Computed values

Al6SSe5 (Cm), neutral vacant Se site (site 1 of 5), cell size N_atoms = 36; PBE+D3(BJ); calculated largest spacing between adjacent energy levels near the Fermi level: 0.881 eV; calculated E_gap (HOMO-LUMO): 0.881 eV
HfO4Zr (Pc), neutral Zr on the Hf site, cell size N_atoms = 24; HSEsol; calculated largest spacing between adjacent energy levels near the Fermi level: 5.565 eV; calculated E_gap (HOMO-LUMO): 5.565 eV
ScIn2GaO6 (R3); r2SCAN; calculated largest spacing between adjacent energy levels near the Fermi level: 3.072 eV; calculated E_gap (HOMO-LUMO): 3.072 eV
AlGa7P8 (P3m1), neutral Al on the Ga site (site 6 of 7), cell size N_atoms = 48; PBEsol; calculated largest spacing between adjacent energy levels near the Fermi level: 1.326 eV; calculated E_gap (HOMO-LUMO): 1.326 eV
Sn4GeSi3 (Pmm2); PBE0; calculated largest spacing between adjacent energy levels near the Fermi level: 0.646 eV; calculated E_gap (HOMO-LUMO): 0.646 eV
MoSeTe (P-6m2), neutral vacant Te site, cell size N_atoms = 24; PBE0@PBE (remark: doubtful: the step to a band edge, which was taken from another method's bands, may not hold here); calculated largest spacing between adjacent energy levels near the Fermi level: 1.315 eV; calculated E_gap (HOMO-LUMO): 1.315 eV
Al8SSe7 (Cm), neutral interstitial Li atom, cell size N_atoms = 32; optB86b-vdW; calculated largest spacing between adjacent energy levels near the Fermi level: 1.211 eV; calculated E_gap (HOMO-LUMO): 0.000 eV
MgN4Si2Zn (Pc), C substitutional on N (site 4 of 4), site fraction 1/16; PBEsol; calculated largest spacing between adjacent energy levels near the Fermi level: 2.649 eV; calculated E_gap (HOMO-LUMO): 0.531 eV